gaseous MnF3, name: manganese trifluoride by ωB97M-V//ωB97X-D3(BJ) -> change in the cation's energy on relaxing from the neutral's geometry -0.79 eV, change in the anion's energy on relaxing from the neutral's geometry -1.09 eV